First-principles data

We ran r²SCAN on La₂Sr₃Sb₄ in #62 and found that its volume per atom is 35.2 Å^3/atom.
When SnHfCuO₅ in #19 is calculated with r2SCAN+rVV10, the volume per atom is 11.6 Å^3/atom.
We ran r²SCAN on Bi₄Sn₃Sr₃ in #11 (NSP calculation) and found that its volume per atom is 36.4 Å^3/atom.
When Au2Sn2O3 in I213 is calculated with r2SCAN+rVV10, the volume per atom is 19.8 Å^3/atom.
When RuFeMgSi in #216 is calculated with r²SCAN, the volume per atom is 12.8 Å^3/atom.
We ran r²SCAN on Au₅Ti₃Sr in #11 and found that its volume per atom is 20.1 Å^3/atom.
When Th2TcCo3 in C2/m is calculated with r²SCAN, the volume per atom is 17.3 Å^3/atom.
When NbLaF₇ in #4 is calculated with HSE06+D3, the volume per atom is 16.8 Å^3/atom.
We ran r²SCAN on AlCoB in #12 and found that its volume per atom is 10.0 Å^3/atom.
We ran r2SCAN+rVV10 on Mn2Au2Te in Cmcm and found that its volume per atom is 21.6 Å^3/atom.
We ran r²SCAN on BaSnSb2S6 in P21/c and found that its volume per atom is 26.3 Å^3/atom.
When Al₂CaS₄ in #7 is calculated with r2SCANh, the volume per atom is 23.9 Å^3/atom.